Computed values

Sn (100) on baddeleyite-structured HfO2 (111) was studied in r2SCAN+rVV10, where its metal–substrate distance equals 2.28 angstrom.

Cu (001) on TiC (110) was studied in r2SCAN+rVV10, where its metal–substrate distance equals 1.53 angstrom.

Ir (001) on SrMoO4 (112) was studied in r2SCAN+rVV10, where its metal–substrate distance equals 1.50 angstrom.

Pd (001) on MgWO4 (010) was studied in r2SCAN+rVV10, where its metal–substrate distance equals 2.16 angstrom.

Within r2SCAN+rVV10, Li (110) on TaSi2 (10−11) is found to have a metal–substrate distance of 1.38 angstrom.

CoAl (110) on Hf-ended SrHfO3 (101) was studied in r2SCAN+rVV10, where its metal–substrate distance equals 2.09 angstrom.

CuPd (110) on B2O3 (01−11) was studied in r2SCAN+rVV10, where its metal–substrate distance equals 2.06 angstrom.

Rh (111) on N-ended Ta2N (−12−11) was studied in r2SCAN+rVV10, where its metal–substrate distance equals 1.46 angstrom.

Na (110) on tetragonal zirconia-structured HfO2 (001) was studied in r2SCAN+rVV10, where its metal–substrate distance equals 1.62 angstrom.

Within r2SCAN+rVV10, Ca (001) on Mo2C (101) is found to have a metal–substrate distance of 1.82 angstrom.

Mo (110) on α-cristobalite-structured SiO2 (111) was studied in r2SCAN+rVV10, where its metal–substrate distance equals 1.37 angstrom.

CuPd(110) on Sr-ended SrSnO3(010) (orthorhombic perovskite structure) was studied in r2SCAN+rVV10, where its metal–substrate distance equals 2.36 angstrom.

Within r2SCAN+rVV10, CuAu (101) on HfGeO4 (001) is found to have a metal–substrate distance of 2.16 angstrom.

Within r2SCAN+rVV10, TiAl(101) on CaTiO3(001) (orthorhombic perovskite structure) is found to have a metal–substrate distance of 1.19 angstrom.

K (110) on Sr-ended SrZrO3 (101) was studied in r2SCAN+rVV10, where its metal–substrate distance equals 2.70 angstrom.

Cr (110) on rutile-structured TiO2 (100) was studied in r2SCAN+rVV10, where its metal–substrate distance equals 1.35 angstrom.

Hf (0001) on CaMoO4 (112) was studied in r2SCAN+rVV10 (remark: the interface didn't stay intact), where its metal–substrate distance equals 0.78 angstrom.

Within r2SCAN+rVV10, Y (0001) on Li3PO4 (010) is found to have a metal–substrate distance of 2.63 angstrom.

Co(0001) on WO3(010) (monoclinic tungsten trioxide structure) was studied in r2SCAN+rVV10, where its metal–substrate distance equals 1.36 angstrom.

Within r2SCAN+rVV10, Ni (111) on TiAl-ended Ti3AlN (111) is found to have a metal–substrate distance of 1.97 angstrom.

Pt (111) on SnO2 (100) was studied in r2SCAN+rVV10, where its metal–substrate distance equals 1.85 angstrom.

Within r2SCAN+rVV10, Pt(001) on ZnF2(110) (rutile structure) is found to have a metal–substrate distance of 1.95 angstrom.

Within r2SCAN+rVV10, CoAl (110) on ThO2 (110) is found to have a metal–substrate distance of 2.45 angstrom.

Within r2SCAN+rVV10, Cu (111) on Hf-ended SrHfO3 (101) is found to have a metal–substrate distance of 2.21 angstrom.

Within r2SCAN+rVV10, Cr (110) on GaN (10−10) is found to have a metal–substrate distance of 1.95 angstrom.

CuZn (110) on LiNbO3 (11−20) was studied in r2SCAN+rVV10, where its metal–substrate distance equals 1.76 angstrom.

Within r2SCAN+rVV10, Nb (110) on ε-TaN-structured TaN (10−11) is found to have a metal–substrate distance of 1.37 angstrom.

Within r2SCAN+rVV10, Cu (001) on TeO2 (101) is found to have a metal–substrate distance of 1.89 angstrom.

Al (111) on Y2SiO5 (001) was studied in r2SCAN+rVV10, where its metal–substrate distance equals 2.19 angstrom.

Au (001) on Ta2O5 (110) was studied in r2SCAN+rVV10, where its metal–substrate distance equals 2.25 angstrom.

Within r2SCAN+rVV10, Li (110) on Sr-ended SrHfO3 (010) is found to have a metal–substrate distance of 2.61 angstrom.

W (110) on ZnAl2O4 (001) was studied in r2SCAN+rVV10, where its metal–substrate distance equals 2.28 angstrom.